According to RPBE on rescaled PBEsol geometries, 6-atom triangular ruthenium adislands on the (0001) face of Ru (P63/mmc) (unreconstructed, monolayer-high, unfaulted stacking, 6×6 supercell, one with A-type edges (square microfacets) and the other with B-type edges (triangular microfacets)) (remark: not checked against measurements; includes the corners and the periodic images) has an energy of the A-step island relative to the B-step island of 767 meV and an island energy difference ΔE (A-type minus B-type steps) normalized by the perimeter in atomic spacings of 73.8 meV.